1. a-HfO2 with an OH site density of 6.7 sites/nm², reaction [C2H5O]* + MoO2Cl2 → Cl* + [C2H5O]MoO2Cl at a full inhibitor layer of ethanol (bound by EtOH + OH* → C2H5O* + H2O; 5.9 per nm²), 1.19 nm² cell, gas at 10 Pa: transition-state theory on rev-vdW-DF2//r²SCAN+rVV10 (remark: not checked against measurements; from a constrained structure, not a true saddle; one patch of a glass that a learned potential made; the constraint may raise the top; with estimated vibrations) kB T² d ln k/dT for the reaction from the adsorbed state at 400 °C 0.49 eV, log10 of the rate constant from the adsorbed state in s⁻¹ at 400 °C 8.0, log10 of the fraction of impinging molecules that react at 400 °C -6.0
2. In replacing Hf near the interface of an amorphous HfO2 layer on amorphous InGaZn4O7, 0.7 Å into the amorphous HfO2 from interface 1, at a site bonded to 5 O: r²SCAN (remark: one site in one model; the same calculation in HSE06 missed its lab check) effective electron correlation energy, U_eff, of the defect in charge state 0 0.13 eV
3. an O vacancy near the interface of amorphous HfO2 on amorphous Al2O3, 0.9 Å into the amorphous HfO2 from interface 1, total charge 0, reaction: among the atoms of the O vacancy + H2, a step that breaks Hf-H, Hf-H and Al-H and forms Hf-H, Hf-H and Al-H: RPBE (remark: one path at one site in one model; a more direct path may be much lower; not checked against measurements) apparent activation energy relative to the separated neutral site and gas-phase H2 1.36 eV
4. Ga vacancy with added H near the interface of amorphous SiO2 on amorphous InGaZnO4 (model 2), 2.4 Å into the amorphous InGaZnO4 from interface 1: r²SCAN (remark: one site in one model; a metastable level in HSE06; the glass itself may hold the carrier; includes a wider rearrangement of the stack; its depth differs with its charge; the same calculation in HSE06 missed its lab check) (-1/-2) charge transition level above the VBM of amorphous InGaZnO4 0.60 eV
5. [Sn(C3H4N2)(H2O)3]²⁺(aq) ⇌ [Sn(C3H4N2)(OH)(H2O)2]⁺(aq) + H⁺(aq), ligand, in any protonation state: pyrazole: PBE0-D3(BJ)/SMD//B3LYP-D4 with 12 explicit outer waters (remark: the same calculation in ωB97M-V/SMD missed its lab check; the method's mean absolute error on like measurements is 2.2 log units) pK_a at 25 °C 0.4
6. electron-impact ion-pair formation from gas-phase WF3(OH) yielding WF3⁺ and OH⁻: B2GP-PLYP-D3(BJ)//ωB97X-D3(BJ) (remark: not checked against measurements; a ground state's spin is unsure) thermochemical threshold at 0 K 11.35 eV
7. the reaction TaCp(CO)4* → TaCp(CO)3* + CO* on Al-terminated Al3Ta(110): harmonic transition-state theory on RPBE//rev-vdW-DF2 (remark: the reactant is unbound in this method, so this means little) log10 of the rate constant of the forward reaction in s⁻¹ at 200 °C 9.1, log10 of the rate constant of the forward reaction in s⁻¹ at 300 °C 9.5, log10 of the rate constant of the forward reaction in s⁻¹ at 400 °C 9.8
8. Si3H8(ads) → SiH3SiH2(ads) + SiH3(ads) on Mo3Si(110) with Si termination: rev-vdW-DF2 (remark: an earlier saddle may be higher; it probably has a faster way to split) Si···Si distance in the TS, breaking bond 3.30 Å, ν_imag of the transition state (magnitude, slab frozen) 101 cm⁻¹, Bader charge on the adsorbate in the transition state (net) -0.43 e, ΔE_ZPE‡ for the forward reaction 0.01 eV